Q: What does LAK on r²SCAN geometries give for an In atom (bonded to 5 O; 3.88 Å from the defect) at an O vacancy (charge +2; the missing O was bonded to 3 In; nearest metals In at 2.3 Å, In at 2.5 Å, In at 2.7 Å, In at 3.2 Å and Ga at 3.5 Å) in InGaZnO<sub>4</sub> (amorphous, quench rate = 270 K/ps) (remark: such values missed their lab check, which had only other elements; a learned potential made the glass; the sign means little, as η is near 1)?
A: The quadrupole coupling C_Q of ¹¹⁵In is -125 MHz.